Simulation summary

At the LDA level, Hf/C co-doped AlN (4.17% Hf on metal sites, 4.17% C on anion sites) constrained to the flat-layered hexagonal geometry (no applied stress, one SQS realization with cell contents Al$_{46}$Hf$_{2}$C$_{2}$N$_{46}$) (remark: not checked against measurements) shows an E − E$_{wz}$ of 162.0 meV per formula unit. At the r²SCAN level, zinc blende GaN with Ca on 16.7% of the cation sites and Zr on 16.7% of the cation sites (stress-free, one quasi-random Ga32Ca8Zr8N48 cell) (remark: not checked against measurements; sensitive to the k-mesh or electronic state) shows an E − E$_{wz}$ of 49.3 meV per formula unit. According to LDA, rocksalt GaN co-doped with 2.08% Zn on the cation sublattice and 2.08% O on the anion sublattice (no applied stress, one SQS realization with cell contents Ga$_{47}$ZnN$_{47}$O) (remark: the same calculation in r2SCAN+rVV10 missed its lab check) has an E − E$_{wz}$ of 860.0 meV per formula unit. According to LDA, rocksalt-structured ZnO with 8.33% of its cation sites taken by Li and 8.33% by Ga (no applied stress, one SQS realization with cell contents Zn$_{40}$Li$_{4}$Ga$_{4}$O$_{48}$) (remark: the same calculation in r2SCAN+rVV10 missed its lab check) has an E − E$_{wz}$ of 138.5 meV per formula unit.